With HSE06, we obtain for C20H5F5 in P-1 a calculated band-gap energy of 2.5 eV. Calculations on C6H8CdN6O6 in P2_1/c with HSE06 yield a calculated band-gap energy of 5.8 eV. Calculations on CsPaMoO6 in Imma with HSE06 yield a calculated band-gap energy of 2.6 eV. Calculations on Eu5Nb4O15 in P-3m1 with HSE06 yield a calculated band-gap energy of 0.7 eV.